Compound; Symmetry; Case; Theory; Remark; Result
H–Si bond cleavage in adsorbed SiH, leaving H* and Si*, on tetragonal MoSi2(112) with Si termination; -; -; rev-vdW-DF2; "not checked against measurements; the surface itself rearranges"; energy change of the surface reaction, each species adsorbed on its own -0.40 eV
the reaction C6H6* → cyclo[CCHCHCHCHCH]* + H* on Rh(211); -; -; rev-vdW-DF2; not checked against measurements; energy change of the surface reaction, each species adsorbed on its own 0.23 eV
Nb on Hf's site beside a vacancy of S in free-standing monolayer 1T-HfS2; -; -; DFT-HSE06; "depends on the cell's size; not checked against measurements"; formation energy when neutral (from bcc Nb, hcp Hf and α-S) 5.40 eV
3C-SiC; F-43m; Pb on Si's site, neutral, 1e20 defects/cm³; r2SCAN + T-matrix and Boltzmann transport; this method missed its lab check; "lattice thermal conductivity κL at 300 K in the mass-only approximation for defect scattering 170 W/(m·K); lattice thermal conductivity κL at 300 K including only the force-constant perturbation of the defect 361 W/(m·K)"